Calculated properties

Q: What does optPBE-vdW give for a 2D form of SnMoS4 (under an in-plane biaxial strain of +3.2%)?
A: The EA is 6.03 eV.

Task: estimate the r2SCAN result for a 2D form of titanium(III) chloride (+4% uniaxial strain along the shortest lattice vector, other dimensions fixed).
Answer: EA 5.21 eV

Task: estimate the r2SCAN result for a 2D form of WMoS3Te (under an in-plane biaxial strain of +0.8%) (remark: doubtful).
Answer: EA 4.70 eV

Task: estimate the HISS result for a sheet of NpI3.
Answer: EA 3.69 eV

Task: estimate the PBEsol result for a 2D form of tin(IV) sulfide.
Answer: EA 5.21 eV

Task: estimate the MS2 result for a 2D form of CdSnSeTe (under an in-plane biaxial strain of -1%) (remark: doubtful).
Answer: EA 4.48 eV

Q: What does LDA give for a 2D form of CdSn5O6 (under an in-plane biaxial strain of +1.6%) (remark: doubtful)?
A: The EA is 3.50 eV.

Q: What does r²SCAN+D3(BJ) give for a 2D form of SnInBiTe4 (remark: doubtful)?
A: The EA is 4.89 eV.

Q: What does HSE06 give for a 2D form of CdGe5O6 (remark: doubtful)?
A: The EA is 3.28 eV.

Q: What does vdW-DF3-opt2 give for a 2D form of Pb2SeTe (remark: doubtful)?
A: The EA is 3.67 eV.

Task: estimate the rSCAN result for a sheet of In3Ga3Se4Te2 (remark: doubtful).
Answer: EA 4.14 eV

Task: estimate the HSE06 result for a 2D form of cadmium(II) bromide (uniaxially strained in-plane by -1%, normal to a shortest lattice vector).
Answer: EA 3.68 eV

Q: What does HSEsol give for a 2D form of WMoS4?
A: The EA is 4.11 eV.

Q: What does PBEsol give for a 2D form of Cu2BrI (remark: doubtful)?
A: The EA is 3.38 eV.

Q: What does optB86b-vdW give for a 2D form of Pt3S2Te2Se2?
A: The EA is 4.51 eV.

Task: estimate the r2SCAN result for a 2D form of GeBiSbTe4.
Answer: EA 4.19 eV

Task: estimate the HSE06@PBE result for a 2D form of WSeTe (remark: doubtful).
Answer: EA 2.98 eV

Task: estimate the r2SCAN result for a sheet of SnMgSSe (+1.5% biaxial strain in its plane) (remark: doubtful).
Answer: EA 4.22 eV

Task: estimate the r2SCAN result for a sheet of Pb2SSe (-1.6% biaxial strain in its plane) (remark: doubtful).
Answer: EA 2.61 eV

Task: estimate the r²SCAN+D3(BJ) result for a sheet of TiSn3Se8 (-0.75% uniaxial strain in its plane, at right angles to a shortest lattice vector).
Answer: EA 5.84 eV

Q: What does r2SCAN give for a 2D form of cadmium(II) iodide?
A: The EA is 3.77 eV.

Q: What does LDA give for a 2D form of Sn2SeTe?
A: The EA is 3.74 eV.

Task: estimate the HSE06 result for a 2D form of WMo2S6 (under an in-plane biaxial strain of +4.5%).
Answer: EA 4.96 eV

Q: What does HSE06 give for a 2D form of ZrSnSSe3 (uniaxially strained in-plane by +2%, normal to a shortest lattice vector) (remark: doubtful)?
A: The EA is 5.67 eV.

Task: estimate the r²SCAN+rVV10 result for a 2D form of CdPb5O6 (remark: doubtful).
Answer: EA 2.12 eV

Task: estimate the HSE06 result for a 2D form of YTeCl (remark: doubtful).
Answer: EA 3.91 eV

Task: estimate the HSE06 result for a 2D form of ScGeBiTe4 (under an in-plane biaxial strain of +0.5%) (remark: doubtful).
Answer: EA 4.97 eV

Task: estimate the HSE06 result for a sheet of PuI3 (remark: doubtful).
Answer: EA 3.91 eV

Task: estimate the rev-vdW-DF2 result for a 2D form of Bi2Sb2STe5.
Answer: EA 4.57 eV

Q: What does HSE06 give for a 2D form of Ge2Bi2Te5?
A: The EA is 4.10 eV.

Q: What does LDA give for a sheet of SnPbSe2 (remark: doubtful)?
A: The EA is 4.48 eV.

Q: What does PBEsol give for a 2D form of Ge2S3Se?
A: The EA is 5.74 eV.